{"formula": "InGaZnO₄ (amorphous, low density, 5.24 g/cm³)", "case": "O atom (bonded to 1 In and 2 Ga; 3.05 Å from the defect) at an O vacancy holding one H (charge -1; as H on metal; the missing O was bonded to 2 In and 2 Zn; nearest metals In at 1.7 Å, Zn at 1.8 Å, In at 2.1 Å, Zn at 2.3 Å and Ga at 3.4 Å)", "xc": "HSE06 on r2SCAN geometries", "remark": "such values missed their lab check; a learned potential made the glass; it may ionize in a larger cell; metals trap two of the electrons, and in HSE06 such forms are almost never as stable as charge +1", "¹⁷O quadrupole coupling constant (C_Q) [MHz]": 5.22}